At the r²SCAN+rVV10 level, Y4AgTe (No. 11) (remark: the magnetic order is undecided) shows a max. atomic moment of 0.23 μB, a Js of 0.01 T, an abs((N_↑ − N_↓)/(N_↑ + N_↓)) at EF of 16 % and a lowest energy among non-FM spin configurations, referenced to FM of 0.0 meV per magnetic atom.

According to r2SCAN meta-GGA, Lu2Se (No. 194) has a max. atomic moment of 0.20 μB, a Js of 0.19 T, an abs((N_↑ − N_↓)/(N_↑ + N_↓)) at EF of 53 % and a lowest energy among non-FM spin configurations, referenced to FM of 6 meV per magnetic atom.

According to r²SCAN+rVV10, YRu2 (No. 194) has a max. atomic moment of 0.08 μB, a Js of 0.03 T and an abs((N_↑ − N_↓)/(N_↑ + N_↓)) at EF of 9 %.

At the r²SCANh level, Pb16Ti15VO48 (No. 139) (remark: the magnetic order is undecided) shows a max. atomic moment of 0.76 μB and a Js of 0.01 T.